With MN12-SX, we obtain for C2HgN2 (I-42d) (at a pressure of 6 GPa) a calculated band gap Eg of 5.78 eV.
With PBEsol, we obtain for Cs2FeBrF6 (I4/mmm) (+1.2% [110] uniaxial strain) a calculated band gap Eg of 0.22 eV.
Calculations on Hf5C4P (Immm) with PBEsol yield a calculated band gap Eg of 0.00 eV.
With HSE06, we obtain for K4Ag3AuZr2S8 (C2) (-0.8% [001] uniaxial strain) a calculated band gap Eg of 2.65 eV.
With HSE06+D3, we obtain for AlSBr (C2/m) a calculated band gap Eg of 4.37 eV.
Calculations on Li2BaPH (Cmcm) with HSE06 yield a calculated band gap Eg of 1.91 eV.
With r²SCAN+D3(BJ), we obtain for LuOBiS2 (P4/nmm) (fixed CeOBiS2 cell) a calculated band gap Eg of 0.94 eV.
Calculations on TiCo6Ge6 (P6/mmm) (-1.5% [0001] uniaxial strain) with HSE06 yield a calculated band gap Eg of 0.00 eV.